Simulation summary

When Ir3Pb (Pm-3m) is calculated with MACE-MPA-0 (machine-learned potential), the volume is 16.6 Å³ per atom.

When Sr2CaTi3O9 (P4/mmm) (at 6 GPa) is calculated with PBEsol, the lattice constant a is 3.840 Å, the lattice constant c is 11.52 Å, the density is 4.916 g/cm³, the mean distance to the nearest neighbour is 2.073 Å, the shortest distance from Sr to its first shell of neighbours is 2.716 Å and the longest distance from Sr to its first shell of neighbours is 2.738 Å.

When In4GaP3Sb2 (R3m) (ε_biax = -1.5% in the (11-20) plane) is calculated with PBEsol, the lattice constant a is 4.237 Å, the lattice constant c is 52.08 Å, the density is 5.253 g/cm³, the mean distance to the nearest neighbour is 2.553 Å, the shortest distance from In to its first shell of neighbours is 2.514 Å and the longest distance from In to its first shell of neighbours is 2.781 Å.

When NiCu2Al (R3m) is calculated with MACE-MPA-0 (machine-learned potential), the shear modulus (Hill average) is 52.05 GPa, the Young's modulus (Hill average) is 138.2 GPa, the elastic constant C11 is 208.6 GPa, the elastic constant C12 is 92.98 GPa, the elastic constant C13 is 86.42 GPa and the elastic constant C33 is 258.2 GPa.

When Mg2Zn3O5 (I-4m2) (under uniaxial strain of +1.5% in the [001] direction) is calculated with LDA, the hole mass (harmonic mean over directions) is 0.806 m_e.

When MnFe2Ni (P4/mmm) (under uniaxial strain of +1% in the [001] direction) is calculated with CHGNet 0.3.0 (machine-learned potential), the volume is 10.6 Å³ per atom.

We ran PBE on Ge3SiO8 (C2/m) and found that its lowest optical phonon at the zone centre (negative if imaginary) is 171.1 cm⁻¹, its mean electronic relative permittivity is 4.217 and its long-wavelength refractive index (mean over directions) is 2.054.

When SnGeO4 (Cmmm) (+1.5% [100] uniaxial strain, lateral dimensions fixed) is calculated with rigid-ion Morse (force field), the lowest optical phonon at the zone centre (negative if imaginary) is 167.9 cm⁻¹.

We ran PBEsol on ilmenite-type MgSiO3 (under uniaxial strain of -2% in the [0001] direction) and found that its lowest optical phonon at the zone centre (negative if imaginary) is 291.8 cm⁻¹.

When Al2PSb (R3m) (ε_biax = +2% in the (0001) plane) is calculated with PBE, the energy relative to the unstrained cell is 7.842 meV/atom and the mean in-plane stress, positive in tension is 2.495 GPa.

When HfRu2NiSi4 (Pm) is calculated with LDA (VWN), the calculated band gap is 0.00 eV.

We ran PBE on La3LuO6 (Pm) (under +5.4% shear between [001] and [010]) (remark: doubtful) and found that its mean electron effective mass is 1.75 electron masses.